Simulation summary

gaseous Cu(acac)(OH2), name: (acetylacetonato)(aqua)copper
functional: ωB97X-D3(BJ)
minimum center–ligand bond length r(Cu–O): 1.884 Å
maximum Cu–O distance (central atom to ligand): 2.134 Å
narrowest O–Cu–O angle: 81 °
∠(O–Cu–O)_max: 180 °

gaseous Cu(mmp)2, mmp: 1-methoxy-2-methyl-2-propoxo
functional: PBE0-D3(BJ)
r_min(Cu–O), centre to ligand: 1.836 Å
longest center-to-ligand Cu-O distance: 2.032 Å
intrinsic atomic orbital charge on the central Cu: 1.25 e
atoms-in-molecules (AIM) charge of the central Cu atom: 1.21 e

gaseous Cu(hfac)(NMe3), hfac: hexafluoroacetylacetonato
functional: PBE0-D3(BJ)
r_min(Cu–O), centre to ligand: 1.865 Å
longest center-to-ligand Cu-O distance: 2.200 Å
Cu-N bond distance, center to ligand: 1.943 Å
intrinsic atomic orbital charge on the central Cu: 0.65 e
atoms-in-molecules (AIM) charge of the central Cu atom: 0.66 e

gaseous Cu(acac)(N2)⁻, doublet, anion of: (acetylacetonato)(dinitrogen)copper
functional: ωB97X-D3(BJ)
remark: the ion is at best metastable
minimum center–ligand bond length r(Cu–O): 2.071 Å
maximum Cu–O distance (central atom to ligand): 2.080 Å
distance from central Cu to ligand N: 1.881 Å
smallest angle subtended at copper by its nitrogen and oxygen neighbours: 134 °
largest nitrogen–copper–oxygen bond angle: 135 °
O-Cu-O bond angle: 89 °